DFT results

[LDA] rhombohedral MgHf2C in R-3m: DOS near EF (about ±0.2 eV) = 0.452 states/eV per atom, mean carrier speed at the Fermi energy = 3.639 10⁵ m/s
[r²SCAN-L] SiTe in R-3m: DOS near EF (about ±0.2 eV) = 0.110 states/eV per atom